Computed values

Compound & Space group & Case & Functional & Remark & Result \\
\hline
TaRh2Cu & P4/mmm & - & OFR2 & - & density of states within about 0.2 eV of the Fermi level 0.161 states/eV per atom; mean Fermi velocity 5.588 10⁵ m/s \\
Ni4AuGa3 & P4/mmm & - & r2SCAN+rVV10 & - & density of states within about 0.2 eV of the Fermi level 0.545 states/eV per atom \\
V6SiAs & Pm-3 & - & r2SCAN-L & - & density of states within about 0.2 eV of the Fermi level 1.199 states/eV per atom \\
W3V & Fm-3m & - & HSE06 hybrid DFT & - & density of states within about 0.2 eV of the Fermi level 0.315 states/eV per atom; mean Fermi velocity 8.499 10⁵ m/s \\
MoN & P63/mmc & +2.4% biaxial strain in the (11-20) plane, other dimensions held & r2SCAN+SOC & - & density of states within about 0.2 eV of the Fermi level 0.379 states/eV per atom; energy relative to the unstrained cell 31.23 meV/atom; mean in-plane stress, positive in tension 19.66 GPa \\
Cu2TiP2 & P-3m1 & - & WC & - & density of states within about 0.2 eV of the Fermi level 0.206 states/eV per atom \\
TiNi2Si & Fm-3m & - & HSE06 hybrid DFT & - & density of states within about 0.2 eV of the Fermi level 0.359 states/eV per atom; mean Fermi velocity 4.467 10⁵ m/s; shear modulus (Hill average) 50.26 GPa; Young's modulus (Hill average) 139.6 GPa; elastic constant C11 233.1 GPa; elastic constant C12 196.0 GPa \\
ordered TiSi0.5Ge0.5 & P2/m & - & GGA-PBEsol & - & density of states within about 0.2 eV of the Fermi level 0.586 states/eV per atom; Drude plasma energy (mean over directions) 4.675 eV; resistivity times mean free path, ρλ (mean over directions) 11.96 10⁻¹⁶ Ω m² \\
CoPtSe4 & P2/m & +3% uniaxial strain along [010] & DFT-LDA & - & density of states within about 0.2 eV of the Fermi level 0.355 states/eV per atom \\
WRh & P4/nmm & - & MS1 & - & density of states within about 0.2 eV of the Fermi level 0.811 states/eV per atom \\
YAgGa & P63/mmc & - & r2SCAN meta-GGA & - & density of states within about 0.2 eV of the Fermi level 0.492 states/eV per atom; Drude plasma energy (mean over directions) 5.003 eV; Drude plasma energy (in the basal plane) 4.001 eV; Drude plasma energy (along c) 6.564 eV; resistivity times mean free path, ρλ (mean over directions) 13.45 10⁻¹⁶ Ω m²; resistivity times mean free path, ρλ (in the basal plane) 21.55 10⁻¹⁶ Ω m² \\
Y2ZrN3 & P-3m1 & at 8 GPa & r2SCAN+D3(BJ) & - & density of states within about 0.2 eV of the Fermi level 0.175 states/eV per atom \\
Ta2PtAl3 & P3m1 & - & GGA-PBEsol & - & density of states within about 0.2 eV of the Fermi level 0.720 states/eV per atom \\
L12 TiCo3 & Pm-3m & -1.2% biaxial strain in the (111) plane & r2SCAN+rVV10 & doubtful & density of states within about 0.2 eV of the Fermi level 0.826 states/eV per atom; mean Fermi velocity 2.833 10⁵ m/s; spin polarisation near the Fermi level -91.76 %; largest spin moment on one atom 1.250 μB \\
HfScInAl & I4/mmm & - & DFT-LDA & - & density of states within about 0.2 eV of the Fermi level 0.963 states/eV per atom \\
CuGaSe2 & P3m1 & - & rev-vdW-DF2 & - & density of states within about 0.2 eV of the Fermi level 0.208 states/eV per atom; mean Fermi velocity 2.495 10⁵ m/s \\